| Formula | Case | Method | Remark | Thermodynamic threshold (T = 0 K) [eV] |
|---|---|---|---|---|
| gas-phase ion-pair formation e⁻ + TiCl3(NMe2) → TiCl2(NMe2)⁺ + Cl⁻ + e⁻ | - | B2GP-PLYP-D3(BJ)//ωB97X-D3(BJ) | not checked against measurements | 8.15 |
| gas-phase dissociative ionization e⁻ + GaMe3(NCMe) → GaMe2(NCMe)⁺ + CH3 + 2 e⁻ | NCMe: acetonitrile | PBE0-D3(BJ)//ωB97X-D3(BJ) | not checked against measurements | 7.84 |
| gas-phase dissociative electron attachment e⁻ + GeH2MeCl → GeH2Me + Cl⁻ | - | PBE0-D3(BJ)//ωB97X-D3(BJ) | not checked against measurements | 0.69 |
| HfCl2(NiPr2)⁻ + Cl dissociation channel of electron attachment to an isolated HfCl3(NiPr2) molecule | - | B2GP-PLYP-D3(BJ)//ωB97X-D3(BJ) | not checked against measurements | 4.64 |
| loss of I⁻ from InFI2 on gas-phase electron attachment to leave neutral InFI | - | PBE0-D3(BJ)//ωB97X-D3(BJ) | not checked against measurements | -0.43 |
| the gas-phase dissociative ionization e⁻ + AlCl2(OiPr) → AlCl(OiPr)⁺ (rearranged) + Cl + 2 e⁻ | - | B2GP-PLYP-D3(BJ)//ωB97X-D3(BJ) | not checked against measurements | 12.07 |
| formation of the NCl⁺/H⁻ ion pair in electron collisions with free NHCl molecules | - | B2GP-PLYP-D3(BJ)//ωB97X-D3(BJ) | not checked against measurements | 13.56 |
| gas-phase dissociative electron attachment e⁻ + BMe2(NHMe) → BMe(NHMe) + CH3⁻ | - | r2SCAN-D4//ωB97X-D3(BJ) | not checked against measurements | 4.15 |
| gas-phase dissociative electron attachment e⁻ + VCl3(NHMe) → VCl3 + NHMe⁻ | - | B2GP-PLYP-D3(BJ)//ωB97X-D3(BJ) | not checked against measurements; spin-contaminated | 2.13 |
| the gas-phase dissociative ionization e⁻ + WOI → WO⁺ + I + 2 e⁻ | - | B2GP-PLYP-D3(BJ)//ωB97X-D3(BJ) | not checked against measurements | 11.06 |
| gas-phase dissociative ionization e⁻ + InCl2(OSiMe3) → InCl(OSiMe3) + Cl⁺ + 2 e⁻ | - | ωB97M-V//ωB97X-D3(BJ) | not checked against measurements | 16.77 |
| process e⁻ + GaH(OH)2 → GaH(OH) + OH⁻ (dissociative attachment, gas phase) | - | CCSD(T)//ωB97X-D3(BJ) | not checked against measurements | 2.79 |